Calculated properties

With rev-vdW-DF2, we obtain for the band of the bend of OH bonded to Si (mixed with the Si-O stretch of OH bonded to Si; the 4th highest in wavenumber of 4 such; one mode per cell) at the reacting site after the step O-H* + Si(nPr)(OMe)3 → O-Si(nPr)(OMe)2* + MeOH on α-cristobalite SiO2(101) surface with 4.9 single silanol groups per nm² (1.6 nm² surface cell) (remark: not checked against measurements; the product may have lower forms) an infrared intensity (per cell, field normal to the surface) of 0.5 km/mol.